Computed values

Q: What does r2SCAN meta-GGA give for a nanosheet of BiSBr (strained +1.5% along both in-plane axes)?
A: The average electron effective mass is 0.14 m₀.

Q: What does DFT (PBE) give for ScPb2TaO6 (Pmm2, No. 25) (-2% uniaxial strain parallel to [001])?
A: The average electron effective mass is 0.33 m₀.

Task: estimate the DFT-LDA result for Al3Nb3N8 (P-6, No. 174).
Answer: average electron effective mass 0.84 m₀

Task: estimate the r2SCAN meta-GGA result for Mg2SnSiO6 (R3, No. 146).
Answer: average electron effective mass 0.39 m₀